{"compound": "orthorhombic Bi2AlFeO6", "space_group": "#38", "method": "revTPSS", "magnetic moment [μ_B/atom]": 0.5}